Computed values

Calculations on LiAlSi7C8 (Cm) with r2SCAN+rVV10 yield a cell volume per atom of 10 Å³ per atom. Calculations on Nb2MoGe (P42/mmc) with r2SCAN yield a cell volume per atom of 16 Å³ per atom. With r2SCAN, we obtain for Ti2ScMgCN3 (#160) an elastic shear modulus of 163 GPa and an E-modulus of 392 GPa. Calculations on a (11-20)-oriented GaZr2 surface (#194) with r2SCAN yield a surface energy per unit area of 1.7 J m⁻². With r2SCAN, we obtain for the (101) surface of Cu3Mo2O9 (Pnma) a surface energy per unit area of 0.3 J m⁻². Calculations on Zr4N5 (#12) with r2SCAN yield a mean surface energy of the equilibrium morphology of 1.39 J m⁻², a relative area of the most exposed facet family in the Wulff construction of 41 %, a flatness of the equilibrium crystal habit of 1.03, an elongation of the Wulff polyhedron of 1.09, a sphericity of the Wulff shape of 0.87 and an E_form (5 nm NP) of -1.686 eV/atom. Calculations on Ga2CoV (#225) with HSE06 yield a calculated energy band gap of 0.0 eV. With HSE06, we obtain for InZn12Cs7Se16 (#1) a calculated energy band gap of 3.4 eV.